Simulation summary

Crystal, Symmetry, Case, Theory, Remark, Result
gaseous Ru(acac), -, name: (acetylacetonato)ruthenium, ωB97X-D3(BJ), a ground state's spin is unsure, ZPE 3.092 eV
InGaZnO4, P2/m, "vanadium (V, which isn't a vacancy) on Ga's site, with its cations ordered, in its lowest form at each charge", DD-r2SCAN, not checked against measurements, (+/0) donor level above the valence band 2.83 eV; rate of change with pressure of E_T − E_V for the (+1/0) level -4 meV/GPa; pressure derivative of the (+1/0) level depth below the conduction-band minimum 27 meV/GPa
gas-phase dissociation EtNH2 → CH2NH2 + CH3, -, parent molecule: ethylamine, B2GP-PLYP-D3(BJ)//ωB97X-D3(BJ), not checked against measurements, bond dissociation energy at 0 K 3.37 eV
scission of surface-bound Si₂H₆ to 2 surface SiH₃ on the silicon-terminated (112) facet of tetragonal MoSi₂, -, -, harmonic transition-state theory on r2SCAN+rVV10//rev-vdW-DF2, the same calculation in rev-vdW-DF2 missed its lab check on barriers; DFT didn't follow the whole path, decadic logarithm of the forward rate coefficient in s⁻¹ at 200 °C 6.5; decadic logarithm of the forward rate coefficient in s⁻¹ at 300 °C 7.4; decadic logarithm of the forward rate coefficient in s⁻¹ at 400 °C 8.1; log10 of the backward rate constant in site⁻¹ s⁻¹ at 300 °C and unit coverages -5.2; base-10 logarithm of the reactive sticking coefficient at 300 °C -4.6
bare Cu(111), -, "reaction Ru(EtCp)2 → Ru(EtCp)* + EtCp* (Ru(EtCp)2 = bis(ethylcyclopentadienyl)ruthenium), 0.88 nm² cell", r2SCAN+rVV10, "this method missed its lab check on barriers; from a constrained structure, not a true saddle", activation energy from the adsorbed state 0.98 eV; ΔE_TS (vs. separated reactants) -0.13 eV
amorphous SiC:H dielectric whose H atomic fraction is 42% (represented by Si₄₀C₄₄H₆₀), -, "reaction Si-Si + H2 → Si-H + H-Si of one molecule with one Si-Si bond, for the bond with the lowest-energy transition state found", r2SCAN+rVV10, "barely checked against measurements; the glass is a bond-switching model; probably about 0.2 eV too low, to judge by coupled cluster on molecules", E_a (from the molecule's lowest state next to the bond) 1.43 eV
"indium zinc oxide (amorphous, 2 In per 1 Zn)", -, "O atom (bonded to 2 In and 1 Zn; 3.89 Å from the defect) at an O vacancy holding one H (charge +1; as H on metal; the missing O was bonded to 3 In; nearest metals In at 2.0 Å, In at 2.1 Å, In at 2.8 Å, In at 3.3 Å and In at 3.7 Å)", r2SCAN meta-GGA, such values missed their lab check; a learned potential made the glass, ¹⁷O quadrupole coupling constant (C_Q) -3.52 MHz; EFG asymmetry parameter η 0.55
a-Al₂O₃ with a surface OH coverage of 7.2 per nm², -, "reaction O-[C4H12NSi]* + AlMe3 → O-AlMe2* + [C4H12NSi]Me (AlMe3 = trimethylaluminium) at a full inhibitor layer of bis(dimethylamino)dimethylsilane (bound by SiMe2(NMe2)2 + H* → SiC4H12N* + C2H7N; 1.8 per nm²), lateral cell area: 1.11 nm²", r2SCAN+rVV10, not checked against measurements; one patch of a glass that a learned potential made; the slab has a lower form, ΔE_rxn (separated reactants → adsorbed products) -0.65 eV; reaction energy between isolated reactants and isolated products -0.06 eV
hydroxylated m-HfO₂(1̄11) with terminal and bridging OH coverages of 2.3 and 2.3 nm⁻², -, "O atom (in C9H24HfN3O3; bonded to O and C, and to Hf of the surface) of the adsorbed product of the step O-Hf(NEtMe)3* + O3 → O-Hf(NEtMe)2(NMeCHMe-OOOH)* (earlier: Hf(NEtMe)4 binds at O-H and loses NEtMe as HNEtMe), adsorbed at an areal density of 0.76/nm²", r2SCAN+rVV10, the product may have lower forms, d(O–O) 1.48 Å; bonded O–C distance 1.49 Å; O–Hf bond length to the surface 2.55 Å; height above the topmost non-hydrogen atom of the adsorbate-free surface 0.7 Å
"(0001)-cut slab of B4 (wurtzite, P63mc) GaN with 6 cationic layers and vacuum on both sides", -, "2×2 supercell, 3 OH⁻ adsorbed on the positive surface and as many H⁺ on the negative surface per 35 Å² cell", LDA on r2SCAN+rVV10 geometries, not checked against measurements; sensitive to the arrangement of H, E_vac(P+ face) − E_vac(P− face) 2.67 eV
ion-pair production in the gas phase (e + FeCl₂(CO) → FeCl(CO)⁺ + Cl⁻ + e), -, -, CCSD(T)//ωB97X-D3(BJ), not checked against measurements, thermochemical threshold at 0 K 8.22 eV
the gas-phase reaction WCl4(OiPr)2 → WCl4(OiPr) + OiPr, -, -, a collision-limit estimate on PBE0-D3(BJ), not checked against measurements, upper limit of log10 k∞ (k∞ in s⁻¹) at 200 °C -9.4; upper limit of log10 k∞ (k∞ in s⁻¹) at 300 °C -4.1; upper limit of log10 k∞ (k∞ in s⁻¹) at 400 °C -0.3
WO3, P21/c, interstitial C, HSE06 hybrid DFT, a lower state may be missing; this method missed its lab check on levels, "no-phonon line energy for hole trapping by the defect in charge state +3 2.48 eV; lattice reorganization energy λ (h⁺ capture, initial q = +3) 0.57 eV; average vibrational quantum for hole capture by a center of charge +3 83 meV; ΔE_b (classical, nonradiative hole capture, q = +3) 1.58 eV; emission maximum assuming radiative hole capture by a center of charge +3 1.91 eV; emission bandwidth at 300 K for hole capture by a center of charge +3 0.53 eV"
"freestanding (011)-oriented ZrO₂ thin film 8 cation layers thick, cut from the ferroelectric orthorhombic Pca2_1 phase", -, "polar axis along c, under -1.5% biaxial strain, 1 OH⁻ adsorbed on the positive surface and 1 H⁺ on the negative surface per 37 Å² cell", r2SCAN+rVV10, not checked against measurements, "d_7,8 (cation layers numbered from the P+ surface) 1.668 Å"
"SiOCH, modeled as methylated amorphous SiO₂ with 2.8 Si-CH₃ and 1.4 OH per nm²", -, "reaction O-H* + Ti(NMe2)4 → O-Ti(NMe2)3* + HNMe2 (Ti(NMe2)4 = tetrakis(dimethylamido)titanium), cell footprint 1.45 nm², gas pressure set to 10 Pa", transition-state theory on ωB97M-V//r2SCAN+rVV10, r2SCAN+rVV10 missed its lab check on sticking probabilities; an upper limit; no saddle was found; one patch of a glass that a learned potential made; the slab may have a lower form, "base-10 logarithm of the per-site net rate in s⁻¹ at 150 °C, assuming no competing reactions 4.2; base-10 logarithm of the per-site net rate in s⁻¹ at 250 °C, assuming no competing reactions 4.2; base-10 logarithm of the per-site net rate in s⁻¹ at 350 °C, assuming no competing reactions 4.1; base-10 logarithm of the per-site net rate in s⁻¹ at 450 °C, assuming no competing reactions 4.1"
the second intermediate in the aqueous cleavage of the Ge-Ge bond of GeF3-GeH3 (a cluster model of germanium) by water, -, "3 further explicit waters, in pure water, associative path; at this point: adduct", B3LYP-D4/C-PCM, -, distance between the central Ge and the leaving Ge 2.448 Å